Computed values

Compound, Space group, Case, Functional, Volume per atom [Å3/atom]
Mg2Zn3S3Te2, "R3m, No. 160", -, HSE06, 24.6
Ge3Si3C2, "Pmm2, No. 25", -, r2SCAN, 15.8
CaAg3Ga2, "Cmmm, No. 65", (001) in-plane biaxial strain of +2%, r2SCAN, 20.0
LaTi2Zn4, "I4/mmm, No. 139", -, SOGGA, 17.1
Cs4Sn4BrCl11, "Pm, No. 6", -, rev-vdW-DF2, 33.1
Ni2AgZn, "Fm-3m, No. 225", pressurized to 16 GPa, SCAN+rVV10, 11.5
PtAgIn6, "P-6m2, No. 187", -, PET-OMAD-S (machine-learned potential), 22.8
SiSn, "P-6m2, No. 187", pressurized to 1 GPa, LDA, 26.1
NbSbP2O10, "P4mm, No. 99", (001) in-plane biaxial strain of -0.8%, PBEsol, 11.6
MgHgC4N4S4, I-4, -, r²SCAN0, 20.8
Au2InGaTe4, "P1, No. 1", -, rVV10, 31.5
NaIn2GaI4, "P2/m, No. 10", uniaxial [001] strain of -1.5%, rev-vdW-DF2, 38.4
Cs3Rb2CuSb2, "R-3m, No. 166", -, rev-vdW-DF2, 42.9
Sc2VMoGa2, "P-4m2, No. 115", -, r2SCAN, 17.6
W2Mo, "Cmcm, No. 63", -, r2SCAN, 15.8
MgZn3O4, "P3m1, No. 156", uniaxial [0001] strain of +0.75%, rigid-ion Morse (force field), 11.8